## Ag3Al4 (R3), neutral Al interstitial, 28-atom cell, Al-rich
r²SCAN+SOC results
remark: doubtful: it includes the strain energy of another functional's geometry
defect formation energy: 2.39 eV

## MgCu2P2O8 (P1), neutral P interstitial, 26-atom cell, from the pure elements
r²SCAN+D4 results
remark: doubtful: it includes the strain energy of another functional's geometry
defect formation energy: 2.68 eV

## Ir2Ga intermetallic (P2/m, #10), neutral iridium vacancy (next to 2 Ga and 10 Ir), 24-site supercell, μ_Ga at the Ga-rich limit
hybrid DFT (HSE06) results
remark: doubtful: it includes the strain energy of another functional's geometry
defect formation energy: 1.56 eV

## Ba2AgCu intermetallic (P-1, #2), neutral silver vacancy, 32-atom supercell, referenced to the pure elements
DFT (PBEsol) results
defect formation energy: 0.74 eV

## PtPd9Bi2 (P4/mmm), neutral Pd vacancy (site 3 of 4), 24-atom cell, from the pure elements
SevenNet-0 (machine-learned potential) results
defect formation energy: 0.39 eV

## Ta4Ni5Sn5 (I-4), neutral Ar interstitial, 28-atom cell, from the pure elements
hybrid DFT (HSE06) results
remark: doubtful: it includes the strain energy of another functional's geometry
defect formation energy: 4.16 eV

## Zr3AgZn2 intermetallic (P4/mmm, #123), neutral silver on the zirconium site (13-fold site), 24-atom supercell, referenced to the pure elements
DFT (r2SCAN) results
defect formation energy: 0.62 eV

## hafnium germanide (Hf3Ge) (P1, #1), neutral native hafnium interstitial, 32-site supercell, μ_Ge at the Ge-rich limit
r²SCAN+SOC results
remark: doubtful: it includes the strain energy of another functional's geometry
defect formation energy: 4.84 eV

## CaFeTeO6 (P312), neutral O interstitial, 27-atom cell, from the pure elements
DFT (r2SCAN) results
defect formation energy: 3.13 eV

## barium ruthenium bismuth oxide (Ba3Ru2BiO9) (P-3m1, #164), neutral ruthenium vacancy, 30-atom supercell, referenced to the pure elements
DFT (PBEsol) results
defect formation energy: 3.64 eV

## Pd1 Se1 Te1 (P21/m, #11), neutral selenium vacancy, 48-atom supercell, referenced to the pure elements
DFT (r2SCAN) results
defect formation energy: 0.87 eV

## CaLa4Ag5 (P4/mmm), neutral Ca-on-La antisite (site 1 of 2), 40-atom cell, from the pure elements
r²SCAN+SOC results
remark: doubtful: it includes the strain energy of another functional's geometry
defect formation energy: -0.03 eV

## barium lead zirconium oxide (BaPbZr2O6) (Cm, #8), neutral hydrogen interstitial defect, 30-atom supercell, referenced to the pure elements
hybrid DFT (HSE06) results
remark: doubtful: it includes the strain energy of another functional's geometry
defect formation energy: 1.67 eV

## silver rhodium fluoride (AgRhF5) (C2/c, #15), neutral fluorine vacancy (site 2 of 3), 28-atom supercell, referenced to the pure elements
SevenNet-0 (machine-learned potential) results
defect formation energy: 2.23 eV

## silver tin fluoride (AgSnF6) (P-1, #2), neutral silver vacancy, 32-atom supercell, referenced to the pure elements
PET-MAD-S 1.6 (machine-learned potential) results
defect formation energy: 4.29 eV

## B1 C2 F2 Li1 O4 (Cmcm, #63), neutral oxygen vacancy (site 1 of 2), 40-atom supercell, referenced to the pure elements
DFT (PBEsol) results
defect formation energy: 4.99 eV